{"compound": "2H-WS2", "space_group": "P63/mmc", "system": "N on S's site next to Nb on W's site, 2H polytype, at the measured lattice, charge 0", "method": "r2SCAN", "remark": "such values missed their lab check, which had only other elements", "initial-state contribution to the W 4f XPS binding-energy shift from the pristine crystal, averaged over 2 atoms 2.4 Å from the defect centre [eV]": -0.12, "initial-state ΔBE(S 2p) vs. defect-free crystal (single atom at r = 2.4 Å from defect center) [eV]": -0.57, "initial-state contribution to the S 2p XPS binding-energy shift from the pristine crystal, averaged over 2 atoms 2.7 Å from the defect centre [eV]": -0.37, "initial-state contribution to the S 2p XPS binding-energy shift from the pristine crystal, averaged over 2 atoms 3.2 Å from the defect centre [eV]": -0.39, "initial-state contribution to the W 4f XPS binding-energy shift from the pristine crystal, averaged over 2 atoms 3.4 Å from the defect centre [eV]": -0.15, "initial-state contribution to the S 2p XPS binding-energy shift from the pristine crystal, averaged over 2 atoms 3.4 Å from the defect centre [eV]": -0.16}
{"compound": "MoSi2", "space_group": "I4/mmm", "system": "antisite disorder, long-range order parameter 0.76, where 1 is ordered and 0 random, begun with parallel moments, atoms at rest, averaged over directions", "method": "LDA + Kubo-Greenwood on PBEsol geometries", "remark": "not checked against measurements; the true value may be far higher, owing to localization; the host has few or slow carriers, so it may be off severalfold; run without spin, though such a defect may be magnetic; relaxed without spin", "ρ_0↑ (↑ = spin parallel to the starting moments) [μΩ·cm]": 790, "residual resistivity ρ_↓ of the spin channel antiparallel to the initial magnetic moments [μΩ·cm]": 790}
{"compound": "4H-SiC", "space_group": "P63mc", "system": "Mg on Si's site next to interstitial O, in its lowest form at each charge", "method": "r2SCAN", "remark": "not checked against measurements", "relaxation volume of the defect with charge -2, electron chemical potential at the VBM [Å3]": 17.4, "ΔV_rel (q = -2, E_F = E_C) [Å3]": 16.7, "linear strain dependence of the formation energy under in-plane biaxial tension on (001), defect charge -2, Fermi level pinned at the valence band edge [meV/%]": -443, "strain derivative of the defect formation energy for uniaxial stress along [100] (tensile strain positive), charge state -2, E_F at the VBM, minimum over defect orientations [meV/%]": -269, "formation energy change per unit tensile strain under [100] uniaxial stress, highest value over orientations, q = -2, E_F at the valence band maximum [meV/%]": -118}
{"compound": "ZrSiO4", "space_group": "I41/amd", "system": "lanthanum–yttrium complex (LaZr–YZr), charge 0, spin 1, about C1 symmetry, nucleus: O with 1 Si at 1.62 Å, 1 Zr at 2.17 Å and 1 Y at 2.62 Å, 6.99 Å from the atom with the most spin", "method": "HSE06", "remark": "the defect's images may have set the spin's place", "principal component of A(¹⁷O) with the smallest absolute value [MHz]": 22.9, "principal component of A(¹⁷O) with the second-largest magnitude [MHz]": 23.5, "¹⁷O principal hyperfine coupling constant (largest in magnitude) [MHz]": -95.2, "A_iso^core(¹⁷O) [MHz]": 33.4}
{"compound": "HCOO on ethylbenzene-modified Mo(321) (1.2 ethylbenzene molecules nm⁻²)", "system": "1.67 nm² cell, PhEt: ethylbenzene", "method": "optB88-vdW//rev-vdW-DF2", "remark": "the same calculation in rev-vdW-DF2 missed its lab check on clean surfaces; the clean surface's cell may differ in width", "adsorption energy difference from the bare surface (positive if weaker) [eV]": -0.05}
{"compound": "Nb2N", "space_group": "P-31m", "system": "magnesium incorporated on the niobium sublattice (MgNb), Δμ_i ≤ 0 and vacancy E_f ≥ 0 as the only bounds on the rich limits, no limits from other compounds", "method": "PBEsol on r²SCAN geometries", "remark": "not checked against measurements", "heat of solution of bulk magnesium at the Nb-rich limit [eV]": 1.28, "heat of solution of bulk magnesium at the N-rich limit [eV]": -0.32}
{"compound": "a Ge dangling bond (backed by three Ge) near the interface of GeO2 on Ge(001)", "system": "1.5 Å into the Ge from interface 2, total charge 0, reaction: Ge• + NH3 → Ge-NH2 + H", "method": "RPBE", "remark": "one path at one site in one model; the bonds that change differ from those named; the released atom ends up bonded, not free; an end point may not be fully relaxed; may include a change elsewhere in the stack; not checked against measurements", "reverse reaction barrier [eV]": 0.90}
{"compound": "non-crystalline InGaZnO4 with OH, rearranged, then with added HCl at an areal density of 5.2 nm⁻²", "system": "recoil ejection of ZnCl from the surface, one trajectory at 0 K in a 1.16 nm² cell, ZnCl recoiling as a unit along the outward normal with 4.243 eV, having 1 Zn-O and 2 Zn-Cl bonds to the surface and its Zn 1.47 Å under the highest atom", "method": "r²SCAN molecular dynamics", "remark": "a learned potential made the glass", "ΔE_pot at 19.3 fs [eV]": 0.66, "ΔE_pot at 40.3 fs [eV]": 1.57, "ΔE_pot at 65.8 fs [eV]": 2.26, "ΔE_pot at 106.3 fs [eV]": 2.76, "ΔE_pot at 154.3 fs [eV]": 2.94, "ΔE_pot at 223.3 fs [eV]": 2.67}
{"compound": "orthorhombic Hf0.5Zr0.5O2(100)/amorphous SiO2 stack", "system": "Si atom (bonded to 3 O at 1.61 to 1.62 Å and 1 Si at 2.33 Å; 1.2 Å from the defect's centre; 5.7 Å into the amorphous SiO2 from the interface) at an O vacancy (charge 0; 5.8 Å into the amorphous SiO2 from the interface) in a stack", "method": "HSE06 ΔSCF", "remark": "atoms' shifts narrowly missed their lab check; one small model of the interface; the alloy is an ordered stand-in; the frozen core made Si's shifts 12% too large in test molecules", "Si 2p chemical shift relative to the same atom in the absence of the defect [eV]": -0.66}
{"compound": "amorphous Ga-Zn oxide (Ga:Zn = 1:5)", "system": "Ga atom (bonded to 4 O; 3.27 Å from the defect) at an O vacancy holding two H (charge 0; as two H on metals; the missing O was bonded to 1 Ga and 3 Zn; nearest metals Ga at 1.8 Å, Zn at 2.0 Å, Zn at 2.7 Å, Zn at 2.8 Å and Zn at 3.1 Å)", "method": "r2SCAN", "remark": "such values missed their lab check; a learned potential made the glass", "⁷¹Ga NMR quadrupolar coupling parameter C_Q [MHz]": -17.5, "asymmetry η_Q of the quadrupole coupling tensor": 0.38}
{"compound": "Si-I", "system": "zinc–nickel complex (Zn_Si–Ni_i), charge 0, spin 1, about C3v symmetry, nucleus: Si with 3 Si at 2.34 to 2.36 Å, 1 Ni at 2.49 Å and 1 Zn at 2.51 Å, 2.49 Å from the atom with the most spin, mean of 3 alike", "method": "HSE06", "remark": "the ground state is unsure; the isotropic part lacks core polarization", "Si-29 contact hyperfine constant [MHz]": -43.9, "silicon-29 dipolar hyperfine coupling constant (A∥ − A_iso)/2 [MHz]": -9.25}
{"compound": "Si dangling bond (backed by three Si) with added S near the interface of SiO2 on Si0.75Ge0.25(001) strained to Si", "system": "0.8 Å from interface 2 on the Si0.75Ge0.25 side", "method": "HSE06", "remark": "one site in one model; the site was built around H, so may be tight; a lower structure may be missing; the passivant also bonds to other atoms; its depth differs with its charge; not checked against measurements", "dissociation energy for release of a free S atom, defect charge q = -1 in both initial and final states [eV]": 3.20}
{"compound": "gas-phase ion-pair formation e⁻ + SbCl2(OSiMe3) → SbCl(OSiMe3)⁺ + Cl⁻ + e⁻", "method": "PBE0-D3(BJ)//ωB97X-D3(BJ)", "remark": "not checked against measurements", "reaction threshold energy from thermochemistry at 0 K [eV]": 7.42}
{"compound": "amorphous Ga-Zn oxide (Ga:Zn = 5:1)", "system": "O atom (bonded to 2 Ga and 1 Zn; 3.34 Å from the defect) at interstitial H (charge -1; as a hydroxyl; nearest metals Ga at 2.3 Å, Ga at 2.4 Å, Ga at 2.6 Å, Zn at 2.7 Å and Ga at 3.1 Å)", "method": "HSE06 on r²SCAN geometries", "remark": "such values missed their lab check; a learned potential made the glass; metals trap two of the electrons", "¹⁷O quadrupolar coupling constant C_Q [MHz]": 6.15}
{"compound": "gaseous SiPh", "system": "name: phenylsilicon", "method": "binary-encounter-Bethe (BEB) theory on G0W0 levels//ωB97X-D3(BJ)", "remark": "this method missed its lab check", "peak electron-impact total ionization cross section (TICS) [Å²]": 18.1}
{"compound": "dissociation of adsorbed SiH3CH3 into adsorbed SiH2CH3 and adsorbed H on the Si-terminated (011) surface of PtSi (b < a < c setting) precovered with 17.7 Pt per nm²", "system": "slab area 1.58 × 10⁻¹⁴ cm² per cell", "method": "r²SCAN+rVV10//rev-vdW-DF2", "remark": "not checked against measurements; an adsorbed state may be short-lived; it may split as it lands", "reaction energy relative to isolated adsorbed species, without coadsorbate interactions [eV]": -1.31}
{"compound": "hydroxylated wurtzite ZnO(0001), with 5.6 bridging OH per nm²", "system": "band of the Zn-O stretch of O bonded to Mo and Zn (2 modes per cell) at the reacting site after the step O-H* + MoO2Cl2 → O-MoO2Cl* + HCl, 1.1 nm² cell", "method": "r²SCAN+rVV10", "remark": "the slab has an unscreened polarization field; the product may have lower forms", "average bond length for the stretching mode [Å]": 1.979, "bond-parallel Cartesian force constant k_∥ between the two bonded atoms [eV/Å²]": 4.7}
{"compound": "In on Si's site with added H near the interface of pseudomorphic Si0.75Ge0.25 on Si(001)", "system": "z = 3.4 Å into Si, with z = 0 at interface 1", "method": "r2SCAN", "remark": "one site in one model; not checked against measurements", "passivation energy ΔE_pass w.r.t. molecular H2 at E_F − E_VBM = E_g/2 in Si0.75Ge0.25 (< 0 if exothermic) [eV]": 0.65}
{"compound": "cubic ZnS", "system": "magnesium interstitial migration, path: the lowest for long-range travel, charge +2", "method": "r2SCAN", "remark": "a rival form or path lies close; not checked against measurements", "pressure derivative of the migration barrier, dE_m/dP [Å3]": 2.7, "strain derivative of the migration barrier for biaxial strain in the (001) plane (tensile positive) [meV/%]": -11, "lowest (signed) strain coefficient of the migration energy among orientations, under uniaxial tension along [110] [meV/%]": -22, "maximum strain derivative of the migration barrier over orientations, uniaxial stress along [110] (tensile strain positive) [meV/%]": 12}
{"compound": "SiO2/Si(111) interface", "system": "Si atom (bonded to 4 Si at 2.33 to 2.37 Å; 3.3 Å from the defect's centre; 7.0 Å into the Si from the interface) at interstitial H (charge +1; 9.0 Å into the Si from the interface) in a stack", "method": "HSE06", "remark": "one small model of the interface", "ground-state IAO charge of Si [e]": -0.01}
{"compound": "HfC", "space_group": "Fm-3m", "system": "germanium incorporated on the hafnium sublattice (GeHf), Δμ_i ≤ 0 and vacancy E_f ≥ 0 as the only bounds on the rich limits, no limits from other compounds", "method": "optB86b-vdW on r²SCAN geometries", "remark": "not checked against measurements", "heat of solution of bulk germanium at the Hf-rich limit [eV]": 5.93, "heat of solution of bulk germanium at the C-rich limit [eV]": 4.51}
{"compound": "bare W(110)", "system": "Cl atom (bonded to 3 W of the surface; one of 4 alike) of reacted SnCl4 (split into Sn (on W) and 4 × Cl (on W)), coverage 0.88 per nm²", "method": "PBEsol ΔSCF on r²SCAN+rVV10 geometries", "remark": "not checked against measurements; other products may be lower", "Cl 2p3/2 BE shift (after adding the work function of the surface without adsorbates, reference: Cl attached to Sn in SnCl4 vapor) [eV]": -1.71}
{"compound": "HBr adsorbed on the Si-terminated NbSi2(10-12) surface pre-covered by 6.5 Br nm⁻²", "system": "slab area 1.53 × 10⁻¹⁴ cm² per cell", "method": "rev-vdW-DF2", "remark": "this method missed its lab check on clean surfaces; the surface itself rearranges", "adsorption energy (negative values indicate binding) [eV]": -0.27, "adsorption energy difference from the bare surface (positive if weaker) [eV]": 0.00}
{"compound": "TaAs", "space_group": "I41md", "system": "free-standing 1.17 nm thick (001) film, thickness: 8 atomic layers, termination: asymmetric (Ta on top), adsorbate: N (ordered, top side only), coverage: 8.4 atoms/nm²", "method": "PBEsol + non-self-consistent spin-orbit coupling on rescaled r²SCAN geometries", "DOS(E_F) normalised by the number of atoms in the conductor [states/(eV atom)]": 0.469}
{"compound": "amorphous In-Zn oxide (In:Zn = 1:2)", "system": "O atom (neighbours Zn at 2.02 Å (which has 4 O), Zn at 2.06 Å (4 O), Zn at 2.09 Å (4 O), In at 2.12 Å (5 O); 2.34 Å from the defect) at an O vacancy (charge +2; the missing O was bonded to 3 In and 2 Zn; nearest metals Zn at 2.2 Å, In at 2.4 Å, In at 2.4 Å, Zn at 2.4 Å and In at 2.6 Å), 1 eV broadening, energy scale calibrated to ZnO's measured peak", "method": "r²SCAN with half a core hole", "remark": "such values missed their lab check; a learned potential made the glass", "O K-edge absorption onset at a cross section of 0.25 Mb [eV]": 531.45, "center of mass of the O K-edge XAS spectrum between 528 and 548 eV [eV]": 538.62, "O K-edge XAS peak position (1st of 3 peaks) [eV]": 534.0, "photon energy of O K-edge absorption peak 2 of 3 [eV]": 538.1, "position of the 3rd of 3 oxygen K-edge X-ray absorption peaks [eV]": 544.4}
{"compound": "clean InN(11-20) surface", "system": "reaction Ga(C2H5)3(g) → Ga(C2H5)2* + C2H5* (dissociative adsorption; Ga(C2H5)2 goes to the N atom and C2H5 to the In atom) at two bonded surface atoms (bare In and bare N), slab model with a 1.40 nm² lateral cell", "method": "rev-vdW-DF2//r²SCAN+rVV10", "remark": "r2SCAN+rVV10 missed its lab check on barriers", "E_a (relative to the adsorbed state) [eV]": 0.26, "energy of the transition state above the separated reactants [eV]": -1.61, "activation energy of the reverse reaction [eV]": 0.45}
{"compound": "polar orthorhombic (Pca21) ZrO2 with La on 6.25% of the cation sites and Nb on 6.25% of the cation sites", "system": "ε_xx = ε_yy = -2% referred to the polar phase's (001) plane, this phase's own lowest-energy orientation, one SQS realization, Zr28La2Nb2O64", "method": "HSE06 on r²SCAN+rVV10 geometries", "remark": "not checked against measurements", "offset of the highest occupied level from that of the polar Pca2_1 film, aligned at the anions [eV]": -0.05, "CBM position referenced to the CBM of the polar Pca21 film, using anion alignment [eV]": -0.06}
{"compound": "reaction Ni(CH3CH(CH2)CH3)Cl* → Ni(CH3C(CH2)CH3)Cl* + H* on Al-terminated Ni2Al3(10-11)", "method": "harmonic transition-state theory on optB88-vdW//rev-vdW-DF2", "remark": "the same calculation in rev-vdW-DF2 missed its lab check on barriers; the barrier may be too low, as DFT didn't follow the whole path", "decadic logarithm of the forward rate coefficient in s⁻¹ at 200 °C": 9.6, "decadic logarithm of the forward rate coefficient in s⁻¹ at 300 °C": 10.1, "decadic logarithm of the forward rate coefficient in s⁻¹ at 400 °C": 10.5, "log₁₀(k_−1/s⁻¹), reverse step, per site with θ = 1 for each reacting adsorbate, T = 300 °C": 8.4}
{"compound": "polar orthorhombic (Pca21) HfO2 with Nd on 6.25% of the cation sites and compensating vacancies on 1.56% of the O sites", "system": "(111) thin film, in-plane biaxial strain +2%, one Hf30Nd2O63 quasirandom supercell, homogeneous ferroelectric switching along the Pbcm path in which O²⁻ penetrates the cation planes", "method": "r²SCAN+rVV10", "remark": "not checked against measurements", "ΔE_sw (switching barrier) [meV per formula unit]": 164.5, "energy difference between the reversed and initial states at fixed dopant positions [meV per formula unit]": -0.1, "half the switched polarization along c [μC/cm²]": 70.0, "spontaneous polarization along the film normal [μC/cm²]": 39.8}
{"compound": "SiO2(101) (α-cristobalite, 4.9 single silanols/nm²)", "system": "loss peak (mostly the O-H stretch of weakly hydrogen-bonded OH bonded to Si) in the infrared difference spectrum (after less before, reacting groups only, field normal to the surface, 20 cm-1 line width) of the step Zn-O-H* + Hf(NMe2)4 → Zn-O-Hf(NMe2)3* + HNMe2 (earlier: ZnMe2 binds at O-H and loses Me as CH4, then H2O replaces the grafted group's Me with OH, releasing CH4), computational cell 1.6 nm² in area", "method": "r²SCAN+rVV10", "remark": "such values missed their lab check in r2SCAN+rVV10; the product may have lower forms", "vibrational frequency in the harmonic approximation [cm⁻¹]": 3703}
{"compound": "Al2Sc", "space_group": "Fd-3m", "system": "free-standing 1.07 nm thick (100) film, 11 atomic layers, both faces Al-terminated, 300 K, current along the more conductive in-plane <110> axis", "method": "PBEsol on rescaled r²SCAN geometries", "remark": "not checked against measurements", "G_ball/W [G₀/nm]": 5.10, "area-specific ballistic conductance G_bal/A [×10¹⁵ S/m²]": 0.370, "ballistic conductance per area normalized to the bulk value": 0.680, "ratio of electrical conductivity to that of the bulk for a common constant relaxation time": 0.415}
{"compound": "cleavage of the Si–Br bond by water, assisted by HF, in the Si(SiH3)3–Br cluster model of halogen-etched silicon in aqueous solution", "system": "extra explicit waters: 3, etchant: 1 M, mechanism: associative", "method": "DLPNO-CCSD(T)/CBS//B3LYP-D4 plus ωB97M-V/SMD solvation", "remark": "this method missed its lab check; no saddle was found, so a constrained structure stands in for it", "ΔG of TS1 for Si-O bond formation at 25 °C with respect to the separate reactants [kJ/mol]": 46.1}